AsGa₄N₃ in Cm by r2SCAN+SOC (remark: doubtful: it includes the strain energy of another functional's geometry) -> formation energy -0.28 eV per atom